Simulation summary

LiMg₄GaSi (P4/mmm) by r²SCAN → formation energy -0.2 eV atom⁻¹
Na₂CrO₂ (P-3m1) by r²SCAN → formation energy -1.7 eV atom⁻¹
CuAu₃Ga₄Te₈ (P-4) by r²SCAN+rVV10 → formation energy -0.2 eV atom⁻¹
NaMgCdAlTe4 (I-4) by HSE06 → formation energy -0.8 eV atom⁻¹
BaRh₃Ge₂ (P6/mmm) by r²SCAN → formation energy -0.7 eV atom⁻¹
NaDyF₄ (P1) by r²SCAN → formation energy -4.0 eV atom⁻¹
LaY(BF₄)₆ (R-3) by r²SCAN → formation energy -3.4 eV atom⁻¹
TiVO₄ (P-42₁m) by r²SCAN+U → formation energy -2.9 eV atom⁻¹
MgHfZr (I4mm) by r²SCAN → formation energy 0.0 eV atom⁻¹
LaBN₂ (Cmc2₁) by r²SCAN+rVV10 → formation energy -1.6 eV atom⁻¹
Tl₂Ru₂O₇ (Fd-3m) by r²SCAN → formation energy -1.0 eV atom⁻¹
NiTaN₂ (C2/m) by r²SCAN → formation energy -0.6 eV atom⁻¹
mercury amide chloride (Pmma) by rev-vdW-DF2 → formation energy -0.4 eV atom⁻¹
LiBaN (Pnma) by r²SCAN+rVV10 → formation energy -0.6 eV atom⁻¹
La₂Sb₂O₇ (Fd-3m) by r²SCAN → formation energy -2.4 eV atom⁻¹
MgAu₂O₃ (P6₃22) by r²SCAN → formation energy -1.1 eV atom⁻¹
sodium aluminum iodide (Pnna) by r²SCAN → formation energy -1.0 eV atom⁻¹
Ti8N7 (P-3m1) by r²SCAN → formation energy -1.9 eV atom⁻¹
SnGeSeS (P2₁/m) by r²SCAN+rVV10 → formation energy -0.4 eV atom⁻¹
DyFeB₄ (Pbam) by r²SCAN → formation energy -0.6 eV atom⁻¹
SbTe₃ (R-3m) by vdW-DF3-opt2 → formation energy 0.0 eV atom⁻¹
YHf₃O₃N₃ (R-3) by r²SCAN → formation energy -2.8 eV atom⁻¹
Rb₅AlO₄ (P2₁/c) by r²SCAN → formation energy -1.8 eV atom⁻¹
TmTa₄B₁₀ (Cmmm) by r²SCAN → formation energy -0.7 eV atom⁻¹
tungsten diboride (R-3m) by r²SCAN → formation energy -0.3 eV atom⁻¹
LaB₃ (C2/c) by revTPSS → formation energy -0.6 eV atom⁻¹
In₃Te₂Se₂ (C2/m) by r²SCAN+rVV10 → formation energy -0.5 eV atom⁻¹
NaCu₂AsSe₄ (I-42m) by r²SCAN → formation energy -0.4 eV atom⁻¹
IrAlSi₆ (R-3) by r²SCAN → formation energy 0.2 eV atom⁻¹
Ac2Ag3Al5 (P4mm) by GGA-PBEsol → formation energy -0.4 eV atom⁻¹
monoclinic molybdenum(IV) oxide by r²SCAN → formation energy -2.1 eV atom⁻¹ [experiment: formation enthalpy -588.9 kJ/mol (298 K)]
B1 yttrium(III) nitride by r²SCAN → formation energy -2.0 eV atom⁻¹ [experiment: formation enthalpy -71 kcal/mol (298 K)]